rev-vdW-DF2 gives SiHF₃ on the Mo/Si-terminated (110) surface of tetragonal MoSi₂ a shortest bond from adsorbate Si to surface Mo of 2.52 Å, a shortest bond from adsorbate H to surface Mo of 1.75 Å, a longest F-Si bond length within the adsorbate of 1.63 Å and a Si-H bond length within the adsorbate of 1.87 Å. optB88-vdW//rev-vdW-DF2 predicts that the reaction 1.321 NbSi2(s) + NbCl5(g) → 0.4643 Nb5Si3(s) + 5/4 SiCl4(g) (remark: this method missed its lab check, putting depositions too far uphill) has an electronic reaction energy of -0.53 eV, a reaction free energy with each gas at 1 bar (200 °C) of -0.59 eV, a reaction free energy with each gas at 1 bar (300 °C) of -0.60 eV and a reaction free energy with each gas at 1 bar (400 °C) of -0.61 eV. hybrid DFT (HSE06) gives Mn on Ti's site in anatase TiO2 (space group I41/amd) (in its lowest form at each charge) (remark: the supercell may bias an open shell's anisotropy; not checked against measurements) a slope of the formation energy with tensile biaxial strain in the (001) plane (charge -2, Fermi level at the valence band top) of -180 meV/% and a slope of the formation energy with tensile strain under uniaxial stress along [100] (charge -2, Fermi level at the valence band top) of -71 meV/%. r2SCAN+rVV10 gives single Sn atom on freestanding pristine monolayer 1T-ZrS₂ (activated state for permeation through the membrane) a deformation energy of the sheet of 4.28 eV. rev-vdW-DF2 predicts that the OSiO/Ir(211) adsorption system (remark: this method missed its lab check) has a formation energy (against H2O(g), SiH4(g) and H2(g)) of -2.70 eV. DFT (r2SCAN) gives O-deficient site (V_O) with added F close to the a-HfO₂/a-In₂O₃ interface (within non-crystalline In₂O₃, 0.6 Å from interface no. 1) (remark: one site in one model; a lower structure may be missing; not checked against measurements) a passivation reaction energy (negative if exothermic) exchanging atoms with F2 molecules (Fermi level at mid-gap of amorphous In2O3) of -3.42 eV and a passivation reaction energy (negative if exothermic) from HF, releasing 1/2 H2 (Fermi level at mid-gap of amorphous In2O3) of -0.60 eV. LC-ωPBE-D3(BJ)/SMD//B3LYP-D4 predicts that the aqueous cleavage of the Si-O bond of Si(OPO(OH)2)(OSiH3)2-OSiH3 (a cluster model of SiO2) by F⁻ (microsolvated by 3 extra waters, 1 mol/L etchant, associative route) (remark: this method missed its lab check; the change with temperature is unreliable) has a log10 of the Eyring rate per bond in s⁻¹ (80 °C, 1 mol/L of etchant) of 8.6. r2SCAN+rVV10 predicts that Al₀.₇₅Sc₀.₂₅N:La (16.7 cat%), layered hexagonal structure with the layers fixed flat (-2% biaxial strain relative to the wurtzite phase's (0001) plane, one Al₂₈Sc₁₂La₈N₄₈ SQS cell) has an effective coordination number of N of 3.0 and a mean bond length of N of 1.904 Å.